First-principles data

When the (10-10) MnAgSe2 surface (P-3m1) (9.8 Å thin film) is calculated with DFT-PBEsol, the surface formation energy is 0.5 J/m². We ran DFT-PBEsol on the (100) surface of Li2PtF6 (P42/mnm) (9.3 Å film) and found that its surface formation energy is 1.2 J/m². When the (11-20) NiPtCoFe surface (R3m) (6.5 Å thin film) is calculated with EAM (force field), the surface formation energy is 2.4 J/m². We ran DFT (r2SCAN) on the (10-10) In2Rh surface (P-62m) (12.8 Å thin film) and found that its surface formation energy is 1.0 J/m². When the (10-10) RuTiP surface (P-62m) (5.4 Å thin film) is calculated with MACE-MPA-0 (machine-learned potential), the surface formation energy is 2.1 J/m². We ran hybrid DFT (HSE06) on the (100) Al2GaAsSb2 surface (I-4m2) (10.6 Å thin film) and found that its surface formation energy is 0.6 J/m². When the (11-20) surface of Ti4InGeN2 (P-6m2) (6.0 Å film) is calculated with PET-OMAD-S (machine-learned potential), the surface formation energy is 2.1 J/m². We ran SevenNet-l3i5 (machine-learned potential) on the (100) GaCeO3 surface (Pnma) (5.5 Å thin film) and found that its surface formation energy is 0.7 J/m². We ran DFT-PBEsol on the (110) CuAu2Sc3 surface (P4/mmm) (11.7 Å thin film) and found that its surface formation energy is 1.3 J/m². We ran PET-OMAD-S (machine-learned potential) on the (001) La2AsSe surface (I41/amd) (12.1 Å thin film) and found that its surface formation energy is 0.5 J/m². When the (100) Zn2Rh2Mg surface (P4/mbm) (10.3 Å thin film) is calculated with PET-OMat-S (machine-learned potential), the surface formation energy is 1.4 J/m². We ran DFT (r2SCAN) on the (10-10) surface of Fe3Al2Ge (P63/mmc) (8.4 Å film) and found that its surface formation energy is 1.8 J/m².